Simulation summary

Compound, System, Theory, Remark, non-dissociative adsorption energy (negative if bound) [eV]
a-SiO2 with a surface OH coverage of 4.1 per nm², "MoCl5 adsorbed on a full inhibitor layer of phenylphosphonic acid (bound by PhPO3H2 + OH* → PC6H6O3* + H2O; 3.4 per nm²), less one molecule per cell,, 1.45 nm² supercell", optB88-vdW//r²SCAN+rVV10, not checked against measurements; one patch of a glass that a learned potential made; the slab has a lower form, -1.89